DFT results

Crystal & Space group & Method & Remark & Formation energy [eV per atom] \\
\hline
AlW$_2$ZrC$_4$ & #12 & LAK & doubtful: it includes the strain energy of another functional's geometry & -0.1 \\
PtCu2Al & P4/mmm & RPA@r2SCAN & - & -0.5 \\
ordered MgSe$_{0.8}$Te$_{0.2}$ & #87 & HSE & - & -1.3 \\
VScMg$_2$O$_6$ & #146 & r²SCAN & - & -3.1 \\
Sn$_3$In$_3$Pd$_4$ & #13 & r²SCAN & - & -0.4 \\
CdGa$_2$ZnBa & #119 & GGA-PBEsol & - & -0.4 \\
ordered Rb$_{1.5}$K$_{0.5}$CuP & #6 & GGA-PBEsol & - & -0.3 \\
Sn$_4$TiC$_5$ & #156 & DFT-LDA & doubtful: it includes the strain energy of another functional's geometry & 0.6 \\